Computed values

We ran rev-vdW-DF2//r2SCAN+rVV10 on the reaction [C6H17N2Si]* + Ti(NMe2)4 → NMe2* + [C6H17N2Si]Ti(NMe2)3* (Ti(NMe2)4 = tetrakis(dimethylamido)titanium) at a full inhibitor layer of bis(dimethylamino)dimethylsilane (bound by SiMe2(NMe2)2 → SiC6H17N2* + ½ H2; 1.9 per nm²) on clean Ru(0001) (lateral cell area: 1.57 nm²) (remark: not checked against measurements; from a constrained structure, not a true saddle) and found that its transition-state energy (relative to the separated reactants) is 2.63 eV and its activation barrier (from the adsorbed state) is 3.17 eV.
When the gas-phase dissociation Mo(CO)4(CNMe) → Mo(CO)3(CNMe) + CO (CNMe: methyl isocyanide) is calculated with PBE0-D3(BJ)//ωB97X-D3(BJ) (remark: not checked against measurements), the bond dissociation energy at 0 K is 1.70 eV.
When the removal of one surface atom as InF3(g) on (111)-oriented bixbyite In2O3 hydroxylated to 3.4 bridging OH per nm² and then covered with 2.3 adsorbed HF per nm² (lateral cell area of 1.78 nm²) is calculated with HSE06//r2SCAN+rVV10 (remark: not checked against measurements; a rebuilt layer, which a real surface needn't reach; an upper bound), the removal energy (at the easiest site found, with any ligands taken from the surface) is 5.96 eV.
We ran CCSD(T)//ωB97X-D3(BJ) on the gas-phase dissociative electron attachment e⁻ + Li(Me-amd) → Li + Me-amd⁻ (Me-amd: N,N'-dimethylacetamidinato) (remark: not checked against measurements) and found that its thermochemical threshold energy at 0 K is 2.10 eV.
We ran HSE06 on N(O)–N(O) in monoclinic HfO2 (charge +2, spin 1, on the O site with 3 Hf at a mean 2.08 Å and the O site with 3 Hf at a mean 2.08 Å, about C1 symmetry, nucleus: O with 4 Hf at 2.12 to 2.33 Å, 2.85 Å from the atom with the most spin) and found that its isotropic ¹⁷O hyperfine coupling a is -1.82 MHz, its axial ¹⁷O hyperfine coupling b (A∥ = a + 2b) is -1.14 MHz, its quadrupole coupling eQVzz/h of ¹⁷O is -0.43 MHz, its field-gradient asymmetry η is 0.35, its net spin on the atom (in its Voronoi cell) is 0.016 electrons and its net p spin on the atom (in its PAW sphere) is 0.009 electrons.
When an O atom (bonded to 1 In, 1 Ga and 1 Zn at 1.82 to 2.16 Å) in amorphous In-Ga-Zn oxide (In:Ga:Zn = 1:1:2) (defect-free, quenched sample 1) is calculated with LAK on r2SCAN geometries (remark: such values missed their lab check; a learned potential made the glass; the sign means little, as η is near 1), the quadrupole coupling C_Q of ¹⁷O is -4.28 MHz.
When the second transition state in the aqueous oxidation of the Si-Ge bond of SiF3-GeH3 (a cluster model of SiGe) by H2O2 (3 further explicit waters, etchant at 1 mol/L, multistep oxidation; at this point: Ge-O forms, Si-Ge breaks, O-O breaks and H transfer) is calculated with B3LYP-D4/C-PCM, the Si-Ge distance (bond to the leaving group) is 2.499 Å and the magnitude of the imaginary frequency is 381 cm-1.
When a Ga atom (neighbours O at 1.87, 1.89 and 1.89 Å; H at 1.53 Å; nearest metal In at 3.00 Å; 1.53 Å from the defect) at interstitial H (charge -1; as H on metal; nearest metals Ga at 1.5 Å, In at 2.3 Å, In at 2.5 Å, In at 3.3 Å and Ga at 3.4 Å) in amorphous In-Ga oxide (In:Ga = 3:1) is calculated with HSE06 ΔSCF on r2SCAN geometries (remark: not checked against measurements; a learned potential made the glass; usually not the lowest form at this charge; includes a lasting rearrangement of the glass; without the cell's charged background, about 0.2 eV higher per unit of positive charge), the core-level Ga 2p binding-energy shift (relative to its element's mean in the defect-free film) is -0.41 eV.
When wurtzite SrO (unstressed) is calculated with LDA (remark: not checked against measurements; the wurtzite cell's phonons weren't tested), the energy relative to the rock-salt phase is 186.8 meV per formula unit.
We ran r2SCAN on a freestanding (001) thin film (t = 1.93 nm) of Al3Ti [I4/mmm] (D022 structure, 9 atomic layers, both faces Al-terminated, 300 K, current along [110]) (remark: not checked against measurements) and found that its ballistic conductance per width (Fermi level shifted by -0.2 eV) is 9.36 G₀/nm, its ballistic conductance per width (Fermi level shifted by -0.1 eV) is 8.77 G₀/nm, its ballistic conductance per width (Fermi level shifted by +0.1 eV) is 8.25 G₀/nm and its ballistic conductance per width (Fermi level shifted by +0.2 eV) is 8.72 G₀/nm.
When antipolar orthorhombic (Pbca) ZrO2 with Zn on 9.38% of the cation sites and compensating vacancies on 4.69% of the O sites (stress-free, one quasi-random Zr29Zn3O61 cell) is calculated with r2SCAN+rVV10 (remark: not checked against measurements), the energy relative to the polar Pca21 phase is -17.4 meV per formula unit.
We ran PBEsol ΔSCF on r2SCAN geometries on Ge(Si)–As(Si) in quartz (SiO2) [P3221] (charge +1, atom: Ge with 4 O at 1.72 to 1.80 Å, part of the defect) (remark: such values missed their lab check) and found that its core-level Ge 2p binding-energy shift (relative to Ge on Si's site at charge 0) is 1.13 eV.
When pyrite-type RhSe2 (cell and coordinates from the r²SCAN meta-GGA) is calculated with r2SCAN + Boltzmann transport with a constant relaxation time (remark: this method missed its lab check on Hall coefficients for a constant mean free path), the ordinary weak-field Hall coefficient at 295 K (negative if electron-like) is -2.32 ×10⁻¹⁰ m³/C.
When nitrogen vacancy (V_N) close to the interface between amorphous Al2O3 and amorphous Si3N4 (a-Si3N4 side, 0.2 Å from interface 2, local coordination 2 Al + 2 Si) is calculated with TASK (remark: one site in one model; a metastable level in HSE06; the defect moves or rebonds away from this site; includes a wider rearrangement of the stack; the same calculation in HSE06 missed its lab check), the transition level above valence band of amorphous Si3N4 (+2/+1) is 0.54 eV.
When H(i) in c-Si is calculated with DD-RSH-CAM, the distance from the H atom to its nearest neighbour, Si (charge +1) is 1.57 Å.
We ran PBE0-D3(BJ)/SMD//B3LYP-D4 on the breaking of the germanium-germanium bond in GeH(GeH3)(OH)-GeH3 (a molecular model of germanium) by liquid water (alt. to lowest path found, direct mechanism with no adduct intermediate, pure H₂O, 3 additional explicit H₂O) (remark: this method missed its lab check; the vibrations don't confirm a saddle; ωB97M-V's barriers for Ge and SiGe are far above those from measured etch rates) and found that its Gibbs energy barrier at 25 °C (largest rise from the reactants or any minimum reached first) is 140.7 kJ/mol.
We ran transition-state theory with Eckart tunneling on PBE0-D3(BJ)//ωB97X-D3(BJ) on the gas-phase reaction Si(CH3)3(OCH3) + cyclo[CH2SiH2CH2SiH2] → Si(CH3)3(CH2SiH2CH2SiH2OCH3) (second reactant: a molecular model of a carbosilane ring of two Si; surface modeled: a low-k organosilicate) (remark: not checked against measurements) and found that its log10 of the rate constant in cm³ molecule⁻¹ s⁻¹ (100 °C, high-pressure limit) is -39.1, its log10 of the rate constant in cm³ molecule⁻¹ s⁻¹ (200 °C, high-pressure limit) is -34.2, its log10 of the rate constant in cm³ molecule⁻¹ s⁻¹ (300 °C, high-pressure limit) is -31.1 and its log10 of the rate constant in cm³ molecule⁻¹ s⁻¹ (400 °C, high-pressure limit) is -28.8.
We ran r2SCAN on Zn substituting for Ni at the Σ3 (112)[1-10] symmetric tilt grain boundary in CsCl-type NiAl (one solute atom per 0.80 nm²) (remark: not checked against measurements) and found that its segregation energy from a substitutional site in bulk NiAl (negative if bound) (most stable site) is -0.34 eV.
We ran r2SCAN+rVV10 on antipolar orthorhombic (Pbca) Hf0.25Zr0.75O2 with Ge on 6.25% of the cation sites (stress-free, one quasi-random Zr23Hf7Ge2O64 cell) (remark: not checked against measurements) and found that its calculated band gap (counting any defect levels) is 3.9 eV.
When NaCl-type GaN with beryllium substituting for 12.5% of the cations and charge-balancing vacancies at 4.17% of the nitrogen positions (zero external stress, random alloy modelled by one Ga42Be6N46 SQS) is calculated with LDA (remark: not checked against measurements), the lattice constant a is 4.195 Å.
We ran HSE06+D3(BJ) on an O vacancy near the interface between amorphous SiO2 and monolayer MoS2, SiO2 on top (site in the amorphous SiO2 film, 1.8 Å off interface 1, CN = 2 (Si)) (remark: one site in one model; includes a wider rearrangement of the stack; not converged with the cell's size; this method missed its lab check) and found that its transition level above valence band of monolayer MoS2 (+2/0) is 0.52 eV, its transition level below conduction band of monolayer MoS2 (+2/0) is 1.60 eV, its transition level above valence band of amorphous SiO2 (+2/0) is 3.23 eV and its transition level below conduction band of amorphous SiO2 (+2/0) is 4.24 eV.
We ran transition-state theory on r2SCAN-D4//PBE0-D3(BJ) on the gas-phase reaction SiMe2(OMe)2 → SiHMe2(OMe) + HCHO (remark: not checked against measurements) and found that its log10 of the high-pressure rate constant in s⁻¹ (200 °C) is -18.7, its log10 of the high-pressure rate constant in s⁻¹ (300 °C) is -13.2 and its log10 of the high-pressure rate constant in s⁻¹ (400 °C) is -9.3.
When the dissociation of an isolated TiI3 molecule into TiI2 and I⁻ upon capture of a free electron is calculated with ωB97M-V//ωB97X-D3(BJ) (remark: not checked against measurements), the thermochemical threshold energy at 0 K is -0.31 eV.
We ran RPBE + defect scattering theory on Hf vacancy in HfSi [Pnma] (remark: not checked against measurements; only the initial slope, as a whole at.% may add far less; spin-orbit coupling would change it) and found that its residual resistivity in the dilute limit (averaged over directions) is 87.4 μΩ cm per at.%.